First-principles data

- C15H16O3S in Pc, No. 7: r2SCAN+SOC valence spin splitting 0.00 meV, conduction spin splitting 0.00 meV
- RbKBr2 in R-3m: r2SCAN+SOC valence spin splitting 0.00 meV, valence spin splitting coefficient α 0.00 eV Å, conduction spin splitting 0.00 meV, conduction spin splitting coefficient α 0.00 eV Å
- Na2NiO3 in Fddd, No. 70: r2SCAN+SOC valence spin splitting 0.00 meV, valence spin splitting coefficient α 0.00 eV Å, conduction spin splitting 0.00 meV, conduction spin splitting coefficient α 0.00 eV Å
- Sr5Cr2N7 in P-1, No. 2: r2SCAN+SOC valence spin splitting 0.00 meV, valence spin splitting coefficient α 0.00 eV Å, conduction spin splitting 0.00 meV, conduction spin splitting coefficient α 0.00 eV Å
- HfTe2S6 in C2/m: r2SCAN+SOC valence spin splitting 0.00 meV, valence spin splitting coefficient α 0.00 eV Å, conduction spin splitting 0.00 meV, conduction spin splitting coefficient α 0.00 eV Å
- C22H12Cl2N2O in P-1: r2SCAN+SOC valence spin splitting 0.00 meV, valence spin splitting coefficient α 0.00 eV Å, conduction spin splitting 0.00 meV, conduction spin splitting coefficient α 0.00 eV Å
- Cs3NaZn2Sn2 in Pm, No. 6: r2SCAN+SOC valence spin splitting 7 meV, valence spin splitting coefficient α 0.07 eV Å, conduction spin splitting 13 meV
- Rb3Ca2PaO6 in C2/m, No. 12: r2SCAN+SOC valence spin splitting 0.00 meV, valence spin splitting coefficient α 0.00 eV Å, conduction spin splitting 0.00 meV, conduction spin splitting coefficient α 0.00 eV Å